Calculated properties

| crystal | space group | case | method | work function [eV] |
|---|---|---|---|---|
| cubic LaCr2Al20(100) slab | Fd-3m, No. 227 | outermost layer half a plane of Al, subsurface 2 Al | r2SCAN | 3.99 |
| trigonal TbAl2Si2(0001) slab | P-3m1, No. 164 | outermost layer Al, subsurface Si | r2SCAN | 4.21 |
| L12 NbRh3(110) slab | - | outermost layer NbRh, subsurface 2 Rh | r2SCAN | 3.97 |
| hexagonal WRu3(0001) slab | P63/mmc, No. 194 | outermost layer WRu3, subsurface WRu3 | r2SCAN | 4.67 |
| L12 Cu3Al(110) slab | - | outermost layer CuAl, subsurface 2 Cu | r2SCAN | 4.26 |
| tetragonal Fe4Ga(101) slab | I4/m, No. 87 | outermost layer Fe, subsurface Fe, Fe and Ga | r2SCAN | 3.95 |
| monoclinic Gd4B3C4(010) slab | P2/m, No. 10 | outermost layer Gd2B2C2, subsurface Gd2BC2 | r2SCAN | 3.48 |
| Sc5HfN4 | C2/m | (100) surface, ending in Sc2N over ScHfN2 | r2SCAN | 2.59 |
| tetragonal Zr2NiPdCu2In2(100) slab | P-4m2, No. 115 | outermost layer ZrNiCuIn, subsurface ZrPdCuIn | r2SCAN | 4.04 |
| Fe3B2 | P4/mbm | (100) surface, ending in half a plane of Fe over B | r2SCAN | 4.33 |
| CrRh2Se4 | C2/m | (100) surface, ending in half a plane of Cr over 2 Se | r2SCAN | 4.03 |
| tetragonal Ag6GeO4(SO4) | I41/amd, No. 141 | (101) slab, outermost layer O, subsurface Ag | r2SCAN | 6.22 |
| orthorhombic Y3MnB7(010) slab | Cmcm, No. 63 | outermost layer 2 B, subsurface 2 Y | r2SCAN | 3.62 |
| orthorhombic RhPdP(101) slab | Pnma, No. 62 | outermost layer Pd, subsurface P | r2SCAN | 4.77 |
| CaMnFeP2 | I-4m2 | (001) surface, ending in half a plane of Ca over P | r2SCAN | 1.66 |
| tetragonal Y5ScMg4(100) slab | P4/mmm, No. 123 | outermost layer Sc0.5Mg2.5 (out of ScMg4), subsurface 5 Y | r2SCAN | 3.39 |
| cubic ScRh3C(111) slab | Pm-3m, No. 221 | outermost layer half a plane of C, subsurface ScRh3 | r2SCAN | 4.95 |
| orthorhombic Ba2PdPtIn4(100) slab | Amm2, No. 38 | outermost layer In, subsurface BaPd | r2SCAN | 3.78 |
| cubic Ba6In2O(100) slab | Fm-3m, No. 225 | outermost layer Ba, subsurface 2 In | r2SCAN | 2.30 |
| B19 MgCd(001) slab | - | outermost layer Cd, subsurface Mg | r2SCAN | 3.95 |
| tetragonal RbCaFe4As4(001) slab | P4/mmm, No. 123 | outermost layer half a plane of Rb, subsurface As | r2SCAN | 0.96 |
| rhombohedral Sr2LaMg9(0001) slab | R-3m, No. 166 | outermost layer Sr, subsurface 3 Mg | r2SCAN | 2.10 |
| tetragonal Pd21Ge8(100) slab | I41/a, No. 88 | outermost layer Pd0.5Ge (out of PdGe), subsurface 2 Pd | r2SCAN | 4.70 |
| triclinic Er4Pt9Al24(010) slab | P-1, No. 2 | outermost layer Er, subsurface PtAl, Al, 2 Al, PtAl, Al, Al, PtAl, 2 Al, Al, PtAl, Er, Al and PtAl2 | r2SCAN | 4.06 |
| orthorhombic MgPd2PtO6(110) slab | Cmmm, No. 65 | outermost layer half a plane of O, subsurface O and MgPd | r2SCAN | 6.91 |
| tetragonal Sc2Rh5GaB2(210) slab | P4/mbm, No. 127 | outermost layer Sc, subsurface Rh2Ga (out of Rh3Ga) and Sc | r2SCAN | 4.14 |
| orthorhombic Y3Ru(100) slab | Pnma, No. 62 | outermost layer 2 Y, subsurface Ru | r2SCAN | 2.89 |
| Y4PdAu3 | Pmm2 | (010) surface, ending in Y2PdAu over Y2Au2 | r2SCAN | 3.40 |
| tetragonal ErFe4Al8(101) slab | I4/mmm, No. 139 | outermost layer Al, subsurface Al and Fe2Al2 | r2SCAN | 4.22 |
| hexagonal Ni5P2(0001) slab | P63cm, No. 185 | outermost layer 3 Ni, subsurface 2 P | r2SCAN | 4.33 |
| CuMn3(PO4)4 | Pm | (010) surface, ending in 2 O over CuMnP2O4 | r2SCAN | 7.70 |
| Pd7Ga3 | C2/m | (010) surface, ending in Pd7Ga3 over Pd7Ga3 | r2SCAN | 4.60 |